compound	space group	functional	result
tetragonal Ta₂WZr	P4/mmm	DFT-r2SCAN	mean net atomic charge of Zr from Bader analysis 0.83 e; mean net atomic charge of Ta from Bader analysis -0.01 e; mean net atomic charge of W from Bader analysis -0.82 e
Rb9Au3O2	P-3m1	DFT-r2SCAN	mean net atomic charge of Rb from Bader analysis 0.70 e; mean net atomic charge of Au from Bader analysis -1.10 e; mean net atomic charge of O from Bader analysis -1.48 e
cubic AuCo₄Ta	F4̄3m	DFT-r2SCAN	mean net atomic charge of Ta from Bader analysis 1.35 e; mean net atomic charge of Co from Bader analysis -0.13 e; mean net atomic charge of Au from Bader analysis -0.82 e
rhombohedral Cl₆Re	R3̄	r²SCAN+rVV10	mean net atomic charge of Re from Bader analysis 2.10 e; mean net atomic charge of Cl from Bader analysis -0.35 e
monoclinic Cu₂Li₂O₆Te	C2/m	r²SCAN+U	mean net atomic charge of Li from Bader analysis 0.91 e; mean net atomic charge of Cu from Bader analysis 1.18 e; mean net atomic charge of Te from Bader analysis 3.39 e; mean net atomic charge of O from Bader analysis -1.26 e
cubic ScZn₄Zr	F4̄3m	DFT-r2SCAN	mean net atomic charge of Sc from Bader analysis 1.38 e; mean net atomic charge of Zr from Bader analysis 1.07 e; mean net atomic charge of Zn from Bader analysis -0.61 e
orthorhombic PbS₂	Pnnm	r²SCAN+rVV10	mean net atomic charge of Pb from Bader analysis 1.07 e; mean net atomic charge of S from Bader analysis -0.54 e
Y5Fe2	C2/c	DFT-r2SCAN	mean net atomic charge of Y from Bader analysis 1.04 e; mean net atomic charge of Fe from Bader analysis -2.60 e
tetragonal Cl₇Mn₂Rb₃	I4/mmm	r²SCAN+U+rVV10	mean net atomic charge of Rb from Bader analysis 0.88 e; mean net atomic charge of Mn from Bader analysis 1.46 e; mean net atomic charge of Cl from Bader analysis -0.79 e
orthorhombic Mg₂O₄Si	Fddd	DFT-r2SCAN	mean net atomic charge of Mg from Bader analysis 1.77 e; mean net atomic charge of Si from Bader analysis 3.30 e; mean net atomic charge of O from Bader analysis -1.71 e
triclinic BrSeTe₃W	P1̄	r²SCAN+rVV10	mean net atomic charge of W from Bader analysis 0.98 e; mean net atomic charge of Te from Bader analysis 0.03 e; mean net atomic charge of Se from Bader analysis -0.52 e; mean net atomic charge of Br from Bader analysis -0.54 e
tetragonal FeIr₉Rh₂	P4/mmm	DFT-r2SCAN	mean net atomic charge of Fe from Bader analysis 0.90 e; mean net atomic charge of Rh from Bader analysis 0.17 e; mean net atomic charge of Ir from Bader analysis -0.14 e
monoclinic HfMgZr₄	P2₁/m	DFT-r2SCAN	mean net atomic charge of Mg from Bader analysis 1.32 e; mean net atomic charge of Hf from Bader analysis -0.91 e; mean net atomic charge of Zr from Bader analysis -0.10 e
monoclinic C₃Mo₄Zn₃Zr₂	C2/c	DFT-r2SCAN	mean net atomic charge of Zr from Bader analysis 1.63 e; mean net atomic charge of Mo from Bader analysis 0.74 e; mean net atomic charge of Zn from Bader analysis -0.45 e; mean net atomic charge of C from Bader analysis -1.62 e
monoclinic CuO₁₂P₂Rb₂V₂	P2₁/c	r²SCAN+U	mean net atomic charge of Rb from Bader analysis 0.91 e; mean net atomic charge of Cu from Bader analysis 1.29 e; mean net atomic charge of V from Bader analysis 2.28 e; mean net atomic charge of P from Bader analysis 3.88 e; mean net atomic charge of O from Bader analysis -1.29 e
orthorhombic HgSe	Pnma	r²SCAN+rVV10	mean net atomic charge of Hg from Bader analysis 0.41 e; mean net atomic charge of Se from Bader analysis -0.41 e